Calculated properties

HSE06 run on Si_Hf substitutional defect near the interface of Hf₀.₅Zr₀.₅O₂(100) in its orthorhombic phase on amorphous SiO₂, 0.1 Å into the amorphous SiO2 from interface 1, at a site bonded to 6 O (remark: one site in one model; a metastable level; includes a wider rearrangement of the stack; not converged with the cell's size; this method missed its lab check) finished: -1/-2 trap level above the valence band edge of amorphous SiO₂ = 5.15 eV, trap level (-1/-2) below EC of a-SiO₂ = 2.32 eV
HSE06 run on H interstitial near the Ge(001) interface with SiO₂, 7.2 Å into the Ge from interface 2, bonded to 2 Ge at charge +1, bonded to 1 Ge at charge -1 (remark: one site in one model; a metastable level; this method missed its lab check) finished: 0/-1 trap level above the valence band edge of amorphous SiO₂ = 4.01 eV, trap level (0/-1) below EC of a-SiO₂ = 3.46 eV
HSE06 run on Ge vacancy near the SiO₂/strained Si₀.₅Ge₀.₅(001) interface (in-plane lattice parameter of Si), 9.1 Å into the Si0.5Ge0.5 from interface 2, at a site bonded to 2 Ge + 2 Si (remark: one site in one model; one charge is only metastable; this method missed its lab check) finished: -3/-4 trap level above the valence band edge of amorphous SiO₂ = 5.99 eV, trap level (-3/-4) below EC of a-SiO₂ = 1.48 eV
HSE06 run on O_i near the SiO₂/Si-strained Si₀.₇₅Ge₀.₂₅(001) interface, 0.1 Å into the Si0.75Ge0.25 from interface 1, bonded to 2 Si at charge 0, bonded to 2 Si at charge -2 (remark: one site in one model; one charge is only metastable; its rebonding leaves an atom further out short of a bond; this method missed its lab check) finished: 0/-2 trap level above the valence band edge of amorphous SiO₂ = 5.87 eV, trap level (0/-2) below EC of a-SiO₂ = 1.60 eV
HSE06 run on hydrogen interstitial near the heterointerface of an amorphous HfO₂ film on amorphous SiO₂, 3.4 Å into the amorphous SiO2 from interface 1, bonded to 1 O at charge +1, bonded to 1 Si at charge -1 (remark: one site in one model; a metastable level; this method missed its lab check) finished: 0/-1 trap level above the valence band edge of amorphous SiO₂ = 2.85 eV, trap level (0/-1) below EC of a-SiO₂ = 4.62 eV
HSE06 run on interstitial O near the a-SiO₂/a-InGaZnO₄ interface in structure model 2, 1.9 Å into the amorphous SiO2 from interface 2, bonded to 1 O at charge +1, bonded to 1 In + 1 Si at charge -2 (remark: one site in one model; a metastable level; includes a wider rearrangement of the stack; the defect moves or rebonds away from this site; not converged with the cell's size; this method missed its lab check) finished: -1/-2 trap level above the valence band edge of amorphous SiO₂ = 1.96 eV, trap level (-1/-2) below EC of a-SiO₂ = 5.51 eV
HSE06 run on near-interface Ga vacancy, SiO₂ on (1-100) GaN, 3.4 Å into the GaN from interface 2, at a site bonded to 4 N (remark: one site in one model; this method missed its lab check) finished: -1/-2 trap level above the valence band edge of amorphous SiO₂ = 3.17 eV, trap level (-1/-2) below EC of a-SiO₂ = 4.30 eV, thermodynamic charge-state transition energy (-2/-3) from the valence band top of GaN = 2.55 eV, distance below the GaN CBM of the Fermi level at which charge states -2 and -3 have equal formation energy = 0.66 eV, -2/-3 trap level above the valence band edge of amorphous SiO₂ = 3.82 eV, trap level (-2/-3) below EC of a-SiO₂ = 3.65 eV
HSE06+D3(BJ) run on V_O near the a-SiO₂/1L-MoS₂ interface, 4.0 Å into the amorphous SiO2 from interface 2, at a site bonded to 2 Si (remark: one site in one model; one charge is only metastable; this method missed its lab check) finished: +2/0 trap level above the valence band edge of amorphous SiO₂ = 2.41 eV, trap level (+2/0) below EC of a-SiO₂ = 5.07 eV, +1/0 transition energy above the valence-band top of single-layer MoS₂ = -0.55 eV, EC − ε(+1/0) for monolayer MoS₂ = 2.67 eV, +1/0 trap level above the valence band edge of amorphous SiO₂ = 2.20 eV, trap level (+1/0) below EC of a-SiO₂ = 5.27 eV